Computed values

When a Si-for-Ga substitution in cubic vanadium gallium carbide V3Ga2C (P4132) (1/8 substitution) is calculated with DFT-LDA (remark: doubtful: it includes the strain energy of another functional's geometry), the substitution energy is -0.1 eV. When a Se-for-S substitution in tetragonal titanium sulfide Ti5S4 (I4/m) (1/12 substitution) is calculated with hybrid DFT (HSE06), the substitution energy is 0.5 eV. We ran DFT (PBEsol) on a Ti-for-Sc substitution (11-fold site) in trigonal scandium ruthenium phosphide Sc6RuP2 (P31m) (1/18 substitution) and found that its substitution energy is 0.6 eV. We ran DFT (PBEsol) on a Rb-for-K substitution in hexagonal potassium iododichloride (P63/mmc) (1/8 substitution) and found that its substitution energy is 0.0 eV. We ran MACE-MPA-0 (machine-learned potential) on a Ge-for-Al substitution in tetragonal Sr3Pt4Al4 intermetallic (I-42m) (1/12 substitution) and found that its substitution energy is 0.3 eV. When F substituting for O (4-fold site) in Rb2Li2ThO4 (C2/m) (1 in 16) is calculated with r²SCAN+D4 (remark: doubtful: it includes the strain energy of another functional's geometry), the substitution energy is 1.1 eV. We ran DFT (r2SCAN) on a Pt-for-Si substitution in chalcopyrite zinc silicon diphosphide (I-42d) (1/10 substitution) and found that its substitution energy is 1.6 eV. We ran r²SCAN+SOC on a Ga-for-Sn substitution (site 2 of 8) in monoclinic Sn8Ge3Si5 (Pm) (1/16 substitution) (remark: doubtful: it includes the strain energy of another functional's geometry) and found that its substitution energy is -0.3 eV. When a Pd-for-Au substitution in rhombohedral barium magnesium gold silicide Ba2MgAu6Si (R-3m) (1/18 substitution) is calculated with DFT (PBEsol), the substitution energy is -0.2 eV. When a Pt-for-Cu substitution in kusachiite (bismuth cuprate) (1/4 substitution) is calculated with DFT (r2SCAN) (remark: not the ground state), the substitution energy is 0.5 eV. When a vanadium-for-Nb substitution in triclinic niobium rhenium sulfide NbReS4 (P-1) (1/6 substitution) is calculated with r²SCAN+D3(BJ) (remark: doubtful: the cells may differ in a second way, such as a distortion that only some of them made, so their differences needn't come from the stated change), the substitution energy is 0.5 eV. When an Ag-for-Ru substitution in tetragonal RuZnSn4 intermetallic (I4/mcm) (1/4 substitution) is calculated with SevenNet-0 (machine-learned potential), the substitution energy is 1.0 eV.